- UPdSn [P63/mmc]: HSE mean atomic volume 20.7 Å³/atom
- ordered MnGa0.5Al0.5 [P4/mmm]: GGA-PBEsol E_f -0.15 eV atom⁻¹